| Compound | Symmetry | Functional | Result |
|---|---|---|---|
| La₄Pd₃Sb₈ | P-4m2 | r²SCAN+rVV10 | N(E_F) with SOC 0.64 per eV per atom |
| KBi(NH₃) | Cm | DFT-r2SCAN | N(E_F) with SOC 0.15 per eV per atom |
| HfAu₂Zn | Fm-3m | DFT-r2SCAN | N(E_F) with SOC 0.39 per eV per atom |
| Sc₅Bi₂As₂ | Cmce | DFT-r2SCAN | N(E_F) with SOC 0.59 per eV per atom |
| Hf₂VAl | P4/mmm | DFT-r2SCAN | N(E_F) with SOC 0.49 per eV per atom; cohesive energy with SOC 5.31 eV/atom |
| Ni₂PtSe₆ | C2/m | r²SCAN+rVV10 | N(E_F) with SOC 0.44 per eV per atom |
| CaAu₆Zn₆ | P6/mmm | DFT-r2SCAN | N(E_F) with SOC 0.28 per eV per atom |
| Cs₂VI₅Cl | Cm | r²SCAN+U+rVV10 | N(E_F) with SOC 0.65 per eV per atom |